Simulation summary

HSE06 hybrid DFT predicts that monoclinic Cu₂CdSiTeSe₃ in Cm has a calculated smallest direct gap of 1.42 eV and a calculated energy gap including spin-orbit interaction of 1.29 eV.
HSE06 hybrid DFT predicts that scheelite-type YCrO₄ has a calculated smallest direct gap of 1.91 eV.
HSE06 hybrid DFT predicts that SrW2O6 in C2/m has a calculated smallest direct gap of 2.62 eV, a calculated energy gap including spin-orbit interaction of 2.55 eV, a density ρ of 7.27 g/cm³ and a signed distance to the hull of all other phases (positive above) of 50 meV/atom.
HSE06 hybrid DFT predicts that Rb3PbF6 in P21/c has a calculated smallest direct gap of 1.43 eV, a density ρ of 4.38 g/cm³ and a signed distance to the hull of all other phases (positive above) of 33 meV/atom.